Calculated properties

GeSi3 (R3m) (+4.5% biaxial strain in the (0001) plane) was studied in DFT-PBE, where its energy difference ΔE with respect to the unstrained lattice equals 47.90 meV/atom and its mean biaxial stress (tension positive) equals 7.371 GPa. Within Tersoff (force field), monoclinic Ge3Si7 (No. 8) ((100) plane strained biaxially by +2%) is found to have an energy difference ΔE with respect to the unstrained lattice of 9.404 meV/atom and a mean biaxial stress (tension positive) of 3.540 GPa. orthorhombic Pb3CdTe4 (No. 74) ((100) plane strained biaxially by -1.6%) was studied in DFT (LDA), where its energy difference ΔE with respect to the unstrained lattice equals 7.368 meV/atom and its mean biaxial stress (tension positive) equals -2.527 GPa. Within DFT (LDA), trigonal CdZnS2 (No. 156) ((0001) plane strained biaxially by -1.5%) is found to have an energy difference ΔE with respect to the unstrained lattice of 3.828 meV/atom and a mean biaxial stress (tension positive) of -1.886 GPa. trigonal potassium fluorogermanate (No. 164) (uniaxially strained by +0.5% along [0001]) was studied in DFT-PBEsol, where its energy difference ΔE with respect to the unstrained lattice equals -0.069 meV/atom and its applied uniaxial stress (σ > 0 for tension) equals 0.199 GPa. Within MACE-MPA-0 (machine-learned potential), trigonal WMoN2 (No. 156) (uniaxially strained by +2.25% along [0001]) is found to have an energy difference ΔE with respect to the unstrained lattice of 4.874 meV/atom and an applied uniaxial stress (σ > 0 for tension) of 5.750 GPa. Li2F (P-3m1) (+1.6% uniaxial strain along [11-20], other dimensions held) was studied in PET-OMAD-S (machine-learned potential), where its energy difference ΔE with respect to the unstrained lattice equals 0.789 meV/atom and its applied uniaxial stress (σ > 0 for tension) equals 1.320 GPa. Within PBE+D3, BiSb3Te6 (R3m) (-3.6% uniaxial strain along [1-100]) is found to have an energy difference ΔE with respect to the unstrained lattice of 7.436 meV/atom and an applied uniaxial stress (σ > 0 for tension) of -1.935 GPa. cubic iridium monosilicide (No. 198) (uniaxially strained by -0.5% along [001]) was studied in DFT-PBEsol, where its energy difference ΔE with respect to the unstrained lattice equals 0.267 meV/atom and its applied uniaxial stress (σ > 0 for tension) equals -1.267 GPa. Within DFT-PBE, monoclinic HfTi2VO8 (No. 8) ((001) plane strained biaxially by -3%) (remark: doubtful) is found to have an energy difference ΔE with respect to the unstrained lattice of 22.22 meV/atom. trigonal Co4Cu3Al7 (No. 156) (uniaxially strained by +0.8% along [11-20]) was studied in MACE-MPA-0 (machine-learned potential), where its energy difference ΔE with respect to the unstrained lattice equals 0.299 meV/atom and its applied uniaxial stress (σ > 0 for tension) equals 0.898 GPa. Within MACE-MPA-0 (machine-learned potential), trigonal gadolinium oxyselenide (No. 164) (uniaxially strained by -3.6% along [0001]) is found to have an energy difference ΔE with respect to the unstrained lattice of 10.33 meV/atom and an applied uniaxial stress (σ > 0 for tension) of -4.962 GPa. Within PET-MAD-S 1.6+D3(BJ) (machine-learned potential), cinnabar (mercuric sulfide) (No. 154) (under biaxial strain of -2.25% in the (10-10) plane, other dimensions fixed) is found to have an energy difference ΔE with respect to the unstrained lattice of 5.834 meV/atom and a mean biaxial stress (tension positive) of -1.909 GPa. Ti2CN (Pmmn) (+1.6% uniaxial strain along [010]) was studied in PET-OMat-S (machine-learned potential), where its energy difference ΔE with respect to the unstrained lattice equals 3.493 meV/atom and its applied uniaxial stress (σ > 0 for tension) equals 6.808 GPa. Within GFN1-xTB (tight binding), rhombohedral In7PAs6 (No. 146) ((11-20) plane strained biaxially by +3%) is found to have an energy difference ΔE with respect to the unstrained lattice of 11.20 meV/atom and a mean biaxial stress (tension positive) of 2.206 GPa. Within CHGNet 0.3.0+D3(BJ) (machine-learned potential), orthorhombic W3MoSe8 (No. 44) ((001) plane strained biaxially by -0.5%) is found to have an energy difference ΔE with respect to the unstrained lattice of 0.281 meV/atom and a mean biaxial stress (tension positive) of -0.487 GPa. hexagonal niobium diboride (uniaxially strained by +1% along [0001]) was studied in SevenNet-l3i5 (machine-learned potential), where its energy difference ΔE with respect to the unstrained lattice equals 0.844 meV/atom and its applied uniaxial stress (σ > 0 for tension) equals 2.858 GPa. Within DFT-PBE, rhombohedral YSc2In2N5 (No. 160) (uniaxially strained by +1.5% along [1-100]) is found to have an energy difference ΔE with respect to the unstrained lattice of 2.234 meV/atom and an applied uniaxial stress (σ > 0 for tension) of 3.985 GPa. Within PET-MAD-S 1.6 (machine-learned potential), Pb2ZrTiO6 (I4mm) (-0.8% biaxial strain in the (001) plane) is found to have an energy difference ΔE with respect to the unstrained lattice of 1.125 meV/atom and a mean biaxial stress (tension positive) of -1.633 GPa. monoclinic CaCH2O3Cl (No. 12) ((001) plane strained biaxially by -0.5%) was studied in DFT-PBEsol, where its energy difference ΔE with respect to the unstrained lattice equals 0.375 meV/atom and its mean biaxial stress (tension positive) equals -0.748 GPa. monoclinic NaLaScNbO6 (No. 12) (uniaxially strained by +1% along [100]) was studied in DFT-PBEsol, where its energy difference ΔE with respect to the unstrained lattice equals 0.814 meV/atom and its applied uniaxial stress (σ > 0 for tension) equals 2.296 GPa. monoclinic YScIn2N4 (No. 8) (shear strain of +3% between the [001] and [010] directions) was studied in DFT-r2SCAN, where its energy difference ΔE with respect to the unstrained lattice equals 4.051 meV/atom and its τ equals 3.352 GPa. Within optB88-vdW, BN (P63/mmc) (+2.4% biaxial strain in the (0001) plane) is found to have an energy difference ΔE with respect to the unstrained lattice of 32.40 meV/atom and a mean biaxial stress (tension positive) of 22.93 GPa. Within DFT-PBEsol, trigonal InGaSb2 (No. 156) (shear strain of +3% between the [11-20] and [1-100] directions) is found to have an energy difference ΔE with respect to the unstrained lattice of 2.053 meV/atom and a τ of 0.693 GPa.